Calculated properties

## Al4 Ga1 N1 P4 [Imm2, no. 44], -1% uniaxial deformation along [001]
DFT-PBEsol results
conduction-band effective mass: 0.19 m₀

## Cs1 In1 S2 [R-3m, no. 166]
LAK results
conduction-band effective mass: 0.26 m₀

## ordered In0.75Ga0.125Al0.125N [P3m1, no. 156], under biaxial strain of +2.4% in the (0001) plane
rSCAN results
conduction-band effective mass: 0.07 m₀

## Rb3SbSeTe3 [R3m]
DFT-HSE06 results
conduction-band effective mass: 0.61 m₀

## Ga6 O12 S1 Sr4 [I-43m, no. 217]
DFT-PBEsol results
conduction-band effective mass: 0.41 m₀

## Cd1 O3 Si1 [P21/c, no. 14], +1% uniaxial deformation along [010]
DFT-r2SCAN results
conduction-band effective mass: 0.39 m₀

## C6H6S6 [P21/c, no. 14], +2.4% uniaxial deformation along [010]
DFT (LDA) results
conduction-band effective mass: 1.66 m₀

## Rb3NaS2 [P-4m2]
HLE16 results
conduction-band effective mass: 0.47 m₀